{"compound": "C4H2N3O4Rb", "space_group": "P21/c", "method": "r2SCAN with spin–orbit coupling", "VB spin splitting [meV]": 0.00, "spin-splitting parameter α of the valence band [eV Å]": 0.00, "conduction-band spin splitting Δc [meV]": 0.00, "spin-splitting parameter α of the conduction band [eV Å]": 0.00}
{"compound": "Mg1 O6 Te1 Zr1", "space_group": "No. 163", "method": "r2SCAN with spin–orbit coupling", "VB spin splitting [meV]": 0.00, "spin-splitting parameter α of the valence band [eV Å]": 0.00, "conduction-band spin splitting Δc [meV]": 0.00, "spin-splitting parameter α of the conduction band [eV Å]": 0.00}
{"compound": "Br8 K3 Sn1 Tl3", "space_group": "No. 166", "method": "r2SCAN with spin–orbit coupling", "VB spin splitting [meV]": 0.00, "spin-splitting parameter α of the valence band [eV Å]": 0.00, "conduction-band spin splitting Δc [meV]": 0.00, "spin-splitting parameter α of the conduction band [eV Å]": 0.00}
{"compound": "Cd4 K1 O12 V3", "space_group": "No. 9", "method": "r2SCAN with spin–orbit coupling", "VB spin splitting [meV]": 2, "conduction-band spin splitting Δc [meV]": 0.00}
{"compound": "B10 Ba2 H2 Na2 O19", "space_group": "No. 5", "method": "r2SCAN with spin–orbit coupling", "VB spin splitting [meV]": 0.00, "conduction-band spin splitting Δc [meV]": 0.00}
{"compound": "Y3Ag3ZrTe8", "space_group": "R-3m", "method": "r2SCAN with spin–orbit coupling", "VB spin splitting [meV]": 0.00, "spin-splitting parameter α of the valence band [eV Å]": 0.00, "conduction-band spin splitting Δc [meV]": 0.00, "spin-splitting parameter α of the conduction band [eV Å]": 0.00}
{"compound": "Sr2HIO6", "space_group": "P1", "method": "r2SCAN with spin–orbit coupling", "VB spin splitting [meV]": 1, "conduction-band spin splitting Δc [meV]": 0.00}
{"compound": "Mg1 P2", "space_group": "No. 64", "method": "r2SCAN with spin–orbit coupling", "VB spin splitting [meV]": 0.00, "spin-splitting parameter α of the valence band [eV Å]": 0.00, "conduction-band spin splitting Δc [meV]": 0.00, "spin-splitting parameter α of the conduction band [eV Å]": 0.00}
{"compound": "wurtzite copper hydride", "method": "r2SCAN with spin–orbit coupling", "VB spin splitting [meV]": 60, "conduction-band spin splitting Δc [meV]": 0.00}
{"compound": "C7H9NO4S", "space_group": "P-1", "method": "r2SCAN with spin–orbit coupling", "VB spin splitting [meV]": 0.00, "spin-splitting parameter α of the valence band [eV Å]": 0.00, "conduction-band spin splitting Δc [meV]": 0.00, "spin-splitting parameter α of the conduction band [eV Å]": 0.00}
{"compound": "Rb3CdBr5", "space_group": "I4/mcm", "method": "r2SCAN with spin–orbit coupling", "VB spin splitting [meV]": 0.00, "spin-splitting parameter α of the valence band [eV Å]": 0.00, "conduction-band spin splitting Δc [meV]": 0.00, "spin-splitting parameter α of the conduction band [eV Å]": 0.00}
{"compound": "Au1 O1 Se1 Y1", "space_group": "No. 67", "method": "r2SCAN with spin–orbit coupling", "VB spin splitting [meV]": 0.00, "spin-splitting parameter α of the valence band [eV Å]": 0.00, "conduction-band spin splitting Δc [meV]": 0.00, "spin-splitting parameter α of the conduction band [eV Å]": 0.00}